Simulation summary

Al$_2$CoIr$_2$ (No. 139) by optB86b-vdW -> electronic density of states near the Fermi level (within about 0.2 eV) 1.222 states/eV per atom, spin polarisation near the Fermi level -63.89 %, maximum spin magnetic moment on a single atom 1.758 μ_B
Sc8AsP5Te2 (Immm) by HSE06 -> formation energy per atom -1.59 eV per atom
Pb2TeS (P4/mmm) by HSEsol -> calculated lowest direct band-gap energy E$_{dir}$ 0.386 eV
Ag$_3$NiCo$_3$Ru (No. 1), P1 chemical order, 53% hetero-pairs by HSE06 -> electronic density of states near the Fermi level (within about 0.4 eV) 0.306 states/eV per atom, spin polarisation near the Fermi level -2.31 %, maximum spin magnetic moment on a single atom 2.223 μ_B
Al$_3$Ga$_3$InP$_7$ (No. 160) by PBEsol -> average electron effective mass 0.38 mₑ
Pb4Sn3Se2Te5 (R3m), -0.75% biaxial strain in the (0001) plane by r2SCAN -> cell volume per atom 32.1 Å3/atom
MoAl5 (R32) by r2SCAN -> ρ 4.220 g/cm^3, mean nearest-neighbour distance 2.712 Å, unit-cell parameter a 4.898 Å, lattice parameter c 13.12 Å, average distance from the Mo site to its 12 nearest neighbors 2.771 Å; vs observed: MoAl5 (phase not stated): density = 3.981 g/cm³ (X-ray)
MgZn5Se6 (P-62m) by HSE06 -> formation energy per atom -0.79 eV per atom